According to r2SCAN, tetragonal GaIr₂Sc (P4/mmm) has a mean interband ε2 from 800 to 2500 nm of 25.
At the r2SCAN level, tetragonal Pd₆Mg₂B (P4/mmm) shows a mean interband ε2 from 800 to 2500 nm of 39.
At the r2SCAN level, cubic AlZnAgY (F-43m) shows a mean interband ε2 from 800 to 2500 nm of 7.9.
At the r2SCAN level, tetragonal GaYLa₂N (P4/mmm) shows a mean interband ε2 from 800 to 2500 nm of 22.